First-principles data

Within r²SCAN with half a core hole, an O atom (neighbours Ga at 1.90 Å (which has 4 O), Zn at 1.97 Å (4 O), Zn at 2.03 Å (3 O), In at 2.17 Å (5 O); 2.61 Å from the defect) at an O vacancy (charge 0; the missing O was bonded to 1 Ga and 3 Zn; nearest metals Ga at 1.6 Å, Zn at 1.7 Å, Zn at 1.8 Å, Zn at 2.7 Å and Zn at 3.0 Å) in amorphous In-Ga-Zn oxide (In:Ga:Zn = 1:3:6) (1 eV broadening, energy scale calibrated to ZnO's measured peak) (remark: such values missed their lab check; a learned potential made the glass) is found to have an O K-edge onset energy (σ = 0.25 Mb) of 532.43 eV, an O K-edge XAS centroid (528–548 eV) of 538.95 eV, a 1st peak energy in O K-XANES (of 3 peaks) of 535.0 eV, an E_peak (O K-edge XAS, 2nd of 3 peaks) of 539.3 eV and a photon energy at the 3rd of 3 O K-edge absorption maxima of 543.8 eV.

Within r²SCAN with a full core hole, an O atom (of a hydroxyl; neighbours Ga at 1.86 Å (which has 4 O), Zn at 2.02 Å (5 O); H at 0.969 Å; 0.97 Å from the defect) at interstitial H (charge +1; as a hydroxyl; nearest metals Ga at 2.3 Å, Zn at 2.5 Å, Ga at 2.5 Å, Ga at 2.5 Å and Zn at 2.8 Å) in a-In–Ga–Zn–O with cation ratio In:Ga:Zn = 1:4:1 (broadening width 1 eV, energies corrected to reproduce the experimental peak in ZnO) (remark: such values missed their lab check; a learned potential made the glass) is found to have an O K-edge onset energy (σ = 0.25 Mb) of 534.04 eV, an O K-edge XAS centroid (528–548 eV) of 539.52 eV, a 1st peak energy in O K-XANES (of 3 peaks) of 536.1 eV, an E_peak (O K-edge XAS, 2nd of 3 peaks) of 539.4 eV and a photon energy at the 3rd of 3 O K-edge absorption maxima of 543.0 eV.

An O atom (neighbours Zn at 1.88 Å (which has 3 O), In at 2.18 Å (5 O), In at 2.29 Å (6 O), In at 2.36 Å (6 O); 2.85 Å from the defect) at an O vacancy (charge +2; the missing O was bonded to 2 In and 1 Zn; nearest metals In at 2.4 Å, Zn at 2.5 Å, In at 2.6 Å, In at 3.3 Å and In at 3.6 Å) in amorphous In-Ga-Zn oxide (In:Ga:Zn = 10:1:1) (1 eV broadening, energy scale calibrated to ZnO's measured peak) was studied in r²SCAN with a full core hole (remark: such values missed their lab check; a learned potential made the glass; the structure isn't a minimum in HSE06; includes a lasting rearrangement of the glass), where its O K-edge onset energy (σ = 0.25 Mb) equals 530.94 eV, its O K-edge XAS centroid (528–548 eV) equals 538.18 eV, its 1st peak energy in O K-XANES (of 2 peaks) equals 533.6 eV and its E_peak (O K-edge XAS, 2nd of 2 peaks) equals 538.0 eV.

Within LAK with a full core hole on r²SCAN geometries, the O atom (of those within 4 Å) whose 1s level changes most at an O vacancy (charge +2) in a-InZnO (In:Zn = 2:1) (remark: such values missed their lab check; a learned potential made the glass; some sites aren't minima in HSE06; some sites include a lasting rearrangement of the glass) is found to have an O K-edge XAS onset energy averaged over 35 sites (at a cross section of 0.25 Mb, broadened by 1 eV, aligned to the experimental ZnO peak) of 531.17 eV, a photon energy at which the O K-edge absorption cross-section rises to 0.25 Mb (lowest of 35 sites, 1 eV broadening, calibrated on the experimental ZnO peak) of 530.43 eV, a photon energy at which the O K-edge absorption cross-section rises to 0.25 Mb (highest of 35 sites, 1 eV broadening, calibrated on the experimental ZnO peak) of 531.85 eV, a site-to-site variation in the oxygen K-edge onset (1σ, 35 sites) of 0.29 eV, a ⟨E_onset⟩ of O K-edge XAS over the 4 sites bound to 2 In and 1 Zn (σ = 0.25 Mb, 1 eV smearing, energy scale set by the measured ZnO peak) of 531.08 eV and a ⟨E_onset⟩ of O K-edge XAS over the 3 sites bound to 2 In and 2 Zn (σ = 0.25 Mb, 1 eV smearing, energy scale set by the measured ZnO peak) of 531.22 eV.